Calculated properties

- monoclinic niobium telluride Nb$_{2}$Te$_{3}$ (space group P2$_{1}$/m, no. 11): r²SCAN C$_{11}$ 67.8 GPa, C$_{12}$ 25.5 GPa, C$_{13}$ 27.8 GPa, C$_{22}$ 113 GPa, C$_{23}$ 42.3 GPa, C$_{33}$ 107 GPa
- orthorhombic Ag$_{2}$BiSbS$_{4}$ (space group Imma, no. 74): r²SCAN occupied Sb 5s band centre relative to the VBM -8.58 eV, number of electrons in occupied 5p states per Sb atom 2.3, number of electrons in occupied 3p states per S atom 4.7, occupied S 3p band centre relative to the VBM -3.44 eV
- monoclinic vanadium oxide VO$_{2}$ (space group Cc, no. 9): r²SCAN+U Curie point 131 K, mean-field transition temperature T$_{MF}$ 186 K, θ$_{CW}$ 184 K, magnon bandwidth 156 meV, spin-wave stiffness 164 meV Å², exchange stiffness constant 1.9 pJ/m; vs lab value: VO2 (rutile, P42/mnm): Curie-Weiss temperature = -720 K (magnetic susceptibility)
- Sc2Hf2Sn2N (space group I4/mmm): r²SCAN absorptive part ε$_{2}$ of the interband dielectric function averaged from 800 to 2500 nm 25
- triclinic C$_{8}$H$_{2}$Ag$_{5}$N$_{5}$O$_{9}$ (space group P$\bar{1}$, no. 2): r²SCAN+rVV10 shifted to the HSE06 gap index of refraction at 50° to the b-axis for a wavelength of 589 nm 1.95, refractive index at 589 nm for light polarized at 24° to a 2.16, refractive index at 589 nm at 45° to the c axis 2.57
- La2InSe (space group Cmcm): r²SCAN+rVV10 width of the hyperbolic frequency range 0.00 eV, absorptive part ε$_{2}$ of the interband dielectric function averaged from 800 to 2500 nm 25
- cubic magnesium tungsten oxide Mg$_{3}$WO$_{6}$ (space group Pa$\bar{3}$, no. 205): r²SCAN + SOC valence-band spin splitting 0.00 meV, k-linear spin-splitting coefficient of the valence band 0.00 eV Å, SOC-induced conduction-band spin splitting 0.00 meV, SOC-induced spin-splitting parameter α (conduction band) 0.00 eV Å
- orthorhombic Y-Sc-Cu compound Y$_{3}$Sc$_{2}$Cu$_{3}$ (space group Immm, no. 71): r²SCAN 400–700 nm absorption cross section per volume of a sphere in water in the small-particle limit 26 μm²/μm³, 700–1350 nm absorption cross section per volume of a sphere in water in the small-particle limit 6.8 μm²/μm³
- CaCu2AgAl2 (space group Cmmm): r²SCAN bulk resistivity times mean free path along the axis where the product is largest 27.3 ×10⁻¹⁶ Ω m²
- rhombohedral rhodium iodide RhI$_{3}$ (space group R$\bar{3}$, no. 148): r²SCAN+rVV10 shifted to the HSE06 gap refractive index for 589 nm light polarised normal to the c axis 3.86, refractive index at 589 nm for light polarized along c 3.50
- trigonal Ti$_{9}$C$_{4}$O$_{2}$ (space group P$\bar{3}$c1, no. 165): r²SCAN shortest Ti–C distance 2.09 Å, shortest Ti–O distance 2.13 Å
- Na2PdSeS (space group Cmc21): HSE calculated energy band gap 1.79 eV
- monoclinic YbLu$_{2}$Po$_{4}$ (space group P2/m, no. 10): r²SCAN+rVV10 optical reflectivity R at 450 nm 44 %, optical reflectivity R at 550 nm 38 %, optical reflectivity R at 633 nm 31 %, optical reflectivity R at 650 nm 30 %
- monoclinic C$_{4}$H$_{10}$CdN$_{6}$OS$_{2}$ (space group P2/c, no. 13): HSE calculated energy band gap 4.88 eV
- K2PmTbO4 (space group P2/m): r²SCAN hole eff. mass (3° from a) 1.7 mₑ, m$_{h}$* along b 1.9 mₑ, valence-band hole effective mass at an angle of 3° to the reciprocal axis c* 7.0 mₑ
- orthorhombic Ag-Au-Zn compound AgAu$_{5}$Zn$_{6}$ (space group Immm, no. 71): r²SCAN mean net atomic charge of Ag from Bader analysis -0.10 e, mean net atomic charge of Au from Bader analysis -0.67 e, mean net atomic charge of Zn from Bader analysis 0.58 e